TlHF₂ [R3̄m], +0.5% uniaxial deformation along [0001] | DD-r2SCANH | computed band gap: 6.84 eV
KHCl2 [C2/c] | DFT-HSE06 | computed smallest direct gap: 6.977 eV
CSe2 [C2/c] | DFT (LDA) | lowest optical phonon at the zone centre (negative if imaginary): 42.42 cm⁻¹
Li₃CeBi₂ [P3̄m1], (101̄0)-plane biaxial strain: -0.75% | HISS | largest spin moment on one atom: 1.007 μB | energy relative to the unstrained cell: 0.783 meV/atom | mean in-plane stress, positive in tension: -0.691 GPa
HfZnIn [P6₃/mmc] | DFT-PBEsol | elastic constant C33: 189.0 GPa | elastic constant C44: 82.04 GPa | Drude plasma energy (mean over directions): 3.810 eV | Drude plasma energy (in the basal plane): 2.647 eV | Drude plasma energy (along c): 5.435 eV | resistivity times mean free path, ρλ (mean over directions): 20.63 10⁻¹⁶ Ω m²
A15 V₃Si [Pm3̄n] | r2SCAN-L | density of states within about 0.2 eV of the Fermi level: 1.529 states/eV per atom
BeZn₃O₄ [I4̄2m], under an applied pressure of 7.5 GPa | WC | computed band gap: 1.67 eV
InGa₃N₄ [Pmm2] | DFT-PBEsol (remark: without LO-TO splitting) | highest zone-center phonon: 666 cm⁻¹
Ba₂In₂O₅ [P2₁/c], lattice parameters set to Ba₂Bi₂O₅ values | DFT-HSE06 (remark: without LO-TO splitting) | highest zone-center phonon: 636 cm⁻¹
Ga₂NP [R3m] | DFT-r2SCAN | formation energy: -0.31 eV per atom
Ba₅AsP₇ [Cm] | ωB97X | computed smallest direct gap: 5.910 eV
Mg₂NH [R3̄m] | DFT (LDA) | formation energy: -0.73 eV per atom
ScGaAlN₃ [P3̄m1] | DFT-r2SCAN | lowest optical phonon at the zone centre (negative if imaginary): 95.20 cm⁻¹ | mean lattice thermal conductivity at 300 K: 7.602 W/(m K) | lattice thermal conductivity across the c axis at 300 K: 8.672 W/(m K) | mean lattice thermal conductivity at 300 K with a single isotope of each element: 7.622 W/(m K)
MgZn7SSe7 [P3m1] | DFT (LDA) | hole mass (harmonic mean over directions): 0.296 m_e
AlAsO₄ [P3₁21], (0001)-plane biaxial strain: +0.75% | PET-OMat-S (machine-learned potential) | lowest optical phonon at the zone centre (negative if imaginary): 51.09 cm⁻¹
BSCl [P2₁/m] | rVV10 (remark: without LO-TO splitting) | highest zone-center phonon: 890 cm⁻¹
MgHgZn2Te2Se2 [C2] | DFT (LDA) | volume: 26.6 Å³ per atom
In₂Al₅P₇ [I4̄m2], lattice parameters set to In₂Al₅As₇ values | DFT-HSE06 | computed band gap: 2.22 eV
HfMnCu3Zn [R3m] | MACE-MPA-0 (machine-learned potential) (remark: not the ground state; doubtful: the cell and its end members may not have kept one structure) | energy of mixing from HfCu4Zn and HfMn4Zn in the F-43m structure: 77.33 meV/atom
TiIr₂Cu [P4/mmm] | r2SCAN+SOC | computed band gap: 0.00 eV
ZrTi₇C₂N₂ [Imm2] | DFT-r2SCAN | density: 5.021 g/cm³ | mean distance to the nearest neighbour: 2.097 Å | lattice constant a: 6.236 Å | lattice constant b: 7.029 Å | lattice constant c: 7.217 Å | mean distance from Zr to its 3 nearest neighbours: 2.228 Å
Au₂Cd₃ [R3̄m] | MS0 | density of states within about 0.2 eV of the Fermi level: 0.280 states/eV per atom
V₆RhPd [Pm3̄] | DFT-PBEsol | formation energy: -0.25 eV per atom
L12 Ni₃In | MACE-MPA-0 (machine-learned potential) | lowest optical phonon at the zone centre (negative if imaginary): 119.7 cm⁻¹
perovskite SrFeO₃ | SOGGA | volume: 10.9 Å³ per atom
BeCd₃S₄ [P4̄3m], +1% (001) biaxial strain, out-of-plane dimension fixed | BLYP+D3(BJ) | energy relative to the unstrained cell: 1.917 meV/atom | mean in-plane stress, positive in tension: 1.379 GPa
Y₃Ga₂InN₆ [C2/m] | DFT-r2SCAN (remark: doubtful) | mean electronic relative permittivity: 9.356 | long-wavelength refractive index (mean over directions): 3.059
Zr₃PtAl₃Si₂ [P6̄2m] | optB86b-vdW | volume: 17.0 Å³ per atom
Sr₂HgI₄ [R3̄m] | vdW-DF2 | lowest optical phonon at the zone centre (negative if imaginary): 14.66 cm⁻¹
In₂SnS [I4̄2d] | PET-OMat-S (machine-learned potential) | volume: 32.3 Å³ per atom
KLiMgS₂ [I4̄m2] | MACE-MPA-0+D3(BJ) (machine-learned potential) | elastic constant C44: 6.67 GPa | Poisson's ratio (Hill average): 0.275
ZnCu2SiS4 [Pmn21] | r2SCAN+D3(BJ) | lowest optical phonon at the zone centre (negative if imaginary): 64.89 cm⁻¹ | mean electronic relative permittivity: 6.721 | long-wavelength refractive index (mean over directions): 2.592